Simulation summary

## L12 CdPt₃(111) surface, 11.5 Å film
LDA results
N(E) within ~0.2 eV of E_F: 1.014 states/eV per atom

## Ge₂Si₂WZr(010) surface (Amm2, orthorhombic), 4.8 Å film
PBE results
N(E) within ~0.2 eV of E_F: 0.681 states/eV per atom

## Al₂P₃Sc (P6̄m2, hexagonal)
PBEsol results
N(E) within ~0.2 eV of E_F: 0.191 states/eV per atom

## Ti, (0001) slab, about 12 Å thick, with Al for the outermost Ti
vdW-DF-cx results
N(E) within ~0.2 eV of E_F: 0.719 states/eV per atom

## VS2 (P-3m1), sheet, 2 layers
PBE results
N(E) within ~0.2 eV of E_F: 0.692 states/eV per atom

## 2H-TaS2 (P63/mmc), sheet, 2 layers
PBE results
N(E) within ~0.2 eV of E_F: 0.740 states/eV per atom

## Ag (Fm-3m)
PBE results
remark: doubtful
N(E) within ~0.2 eV of E_F: 0.260 states/eV per atom

## MnVP2 (Pmn21), (100) surface, 9.2 Å film
PBE results
remark: doubtful
N(E) within ~0.2 eV of E_F: 0.841 states/eV per atom